K3NpMo2O10 (P-1) by r²SCAN => formation energy per atom -2.52 eV per atom
CsCeAuSe3 (Cmcm) by r²SCAN+rVV10 => calculated band gap 0.71 eV
PbLaO2Cl (Cmcm) by r²SCAN+rVV10 => magnetic moment per atom 0.00 μ_B/atom
CoSbS (P213) by GGA-PBE => mass per unit volume 7.07 g/cm3, energy above the lowest-energy combination of other phases 13 meV atom⁻¹, cohesion energy 3.94 eV per atom [experiment: density 7.08 g/cm³ (ullmannite type, high-pressure modification, 298 K, X-ray density)]
Cu2IO6 (P21212) by r²SCAN => magnetic moment per atom 0.11 μ_B/atom
Ti2CoNi (Fm-3m) by r²SCAN => magnetic moment per atom 0.06 μ_B/atom
BaMnCoP2 (Cmme) by r²SCAN => mass per unit volume 5.32 g/cm3, energy above the lowest-energy combination of other phases 75 meV atom⁻¹, cohesion energy 4.23 eV per atom, N(E_F) 0.31 per eV per atom
Cs3PS4 (I-43m) by r²SCAN+rVV10 => calculated band gap 3.10 eV
Na3La2(BO3)3 (Amm2) by r²SCAN => mass per unit volume 4.09 g/cm3, energy above the lowest-energy combination of other phases -2 meV atom⁻¹, cohesion energy 6.11 eV per atom
TcCo2Pd2 (P63/mmc) by r²SCAN => volume 13.3 Å³/atom
ScFePd2 (I4/mmm) by GGA-PBE => maximum local moment m_max 3.03 μ_B, abs((N_↑ − N_↓)/(N_↑ + N_↓)) at E_F 61 %
AgTe3I (Pma2) by r²SCAN+rVV10 => formation energy per atom -0.04 eV per atom
BaBi2NiOsO9 (P21) by a learned potential, on a structure that the potential relaxed and DFT didn't => MLIP-relaxed volume (no DFT relaxation) 13.44 Å³/atom, MLIP formation energy (MLIP-relaxed structure, no DFT relaxation) -1.392 eV per atom, machine-learned force field energy above the hull of competing phases (MLFF-optimised geometry, not optimised by DFT) 30 meV atom⁻¹
FeO(OH)·2H2O (P21) by r²SCAN+rVV10 => volume 9.3 Å³/atom
RhBS2 (I-42d) by HSE => calculated band gap 0.00 eV
C5H8N2Cl2 (Cmcm) by r²SCAN+D4 => mass per unit volume 1.49 g/cm3, energy above the lowest-energy combination of other phases 322 meV atom⁻¹